Calculated properties

Within r2SCAN+rVV10, the reaction Al* + F* + HNMe2(g) → Al(NMe2)* + HF(g) at a top Al atom (originally bonded to 3 F and 3 O) on fluorinated α-Al2O3 (0001) surface with an F coverage of 10.2 nm⁻² (for a reconstructed variant of the surface, lateral cell area 1.37 nm²) (remark: not checked against measurements; the surface has many rebuilt forms, and lower ones may exist) is found to have a reaction energy of the ligand's uptake of 0.01 eV.
The reaction Ga(C2H5)* + F* + Zn(C2H5)2(g) → Ga(C2H5)2* + ZnF(C2H5)(g) at a top Ga atom (originally bonded to 5 F) on a-GaF3 (1.39 nm² supercell) was studied in RPBE//r2SCAN+rVV10 (remark: not checked against measurements; a state may be metastable; one site of one small amorphous model), where its reaction energy of the ligand's uptake equals 0.56 eV.
Within r2SCAN+rVV10, the reaction Al(OCH3)* + F* + CH3OH(g) → Al(OCH3)2* + HF(g) at a top Al atom (originally bonded to 3 N and 3 F) on AlN(0001), with three F for every four top Al atoms (1.33 nm² cell) (remark: not checked against measurements; a state may be metastable; the polar slab has an unscreened field) is found to have a reaction energy of the ligand's uptake of -0.03 eV.
Within r2SCAN+rVV10, the reaction Ca* + F* + H2(g) → CaH* + HF(g) at a top Ca atom (originally bonded to 7 F) on CaF2 (111) (1.52 nm² supercell) (remark: not checked against measurements) is found to have a reaction energy of the ligand's uptake of 2.54 eV.
Within r2SCAN+rVV10, the reaction Cu* + Cl* + H2O(g) → Cu(OH)* + HCl(g) at a top Cu atom (originally bonded to 4 Cl) on CuCl2 (001) (1.67 nm² supercell) (remark: not checked against measurements; a lower magnetic state may exist) is found to have a reaction energy of the ligand's uptake of 0.47 eV.
The reaction La* + Cl* + HNMe2(g) → La(NMe2)* + HCl(g) at a top La atom (originally bonded to 8 Cl) on LaCl3 (10-10) (1.96 nm² supercell) was studied in r2SCAN+rVV10 (remark: not checked against measurements), where its reaction energy of the ligand's uptake equals 1.46 eV.
Within HSE06-D3(BJ)//r2SCAN+rVV10, the reaction Fe* + TMEDA(g) → Fe(TMEDA)* (TMEDA = tetramethylethylenediamine) at a top Fe atom (originally bonded to 5 Cl) on FeCl2 (10-14) (1.50 nm² supercell) (remark: not checked against measurements) is found to have a reaction energy of the ligand's uptake of -1.59 eV.
Within rev-vdW-DF2//r2SCAN+rVV10, the reaction Co* + Cl* + HBr(g) → CoBr* + HCl(g) at the added Co atom (originally bonded to 4 Cl) on CoCl2(10-14) + 1 CoCl2 unit (1.49 nm² supercell) (remark: not checked against measurements) is found to have a reaction energy of the ligand's uptake of -0.15 eV.
The reaction Hf(NH2)* + F* + NH3(g) → Hf(NH2)2* + HF(g) at a top Hf atom (originally bonded to 6 F) on HfF4 (100) (1.52 nm² supercell) was studied in rev-vdW-DF2//r2SCAN+rVV10 (remark: not checked against measurements), where its reaction energy of the ligand's uptake equals 0.86 eV.
Within HSE06-D3(BJ)//r2SCAN+rVV10, the reaction PbBr* + F* + HBr(g) → PbBr2* + HF(g) at a top Pb atom (originally bonded to 7 F) on (111) crystal plane of beta-phase PbF2, as a surface (1.35 nm² supercell) (remark: not checked against measurements; may include a rearrangement of the surface) is found to have a reaction energy of the ligand's uptake of -0.67 eV.
Within r2SCAN+rVV10, the reaction In* + F* + H2O(g) → In(OH)* + HF(g) at a top In atom (originally bonded to 6 F) on InF3 (01-12) (1.17 nm² supercell) (remark: not checked against measurements) is found to have a reaction energy of the ligand's uptake of 0.10 eV.
The reaction Al(N2H4)* + N2H4(g) → Al(N2H4)2* at a top Al atom (originally bonded to 5 F) on five-coordinate site of α-AlF3(01-12) (1.92 nm² supercell) was studied in RPBE//r2SCAN+rVV10 (remark: not checked against measurements; a state may be metastable), where its reaction energy of the ligand's uptake equals 0.71 eV.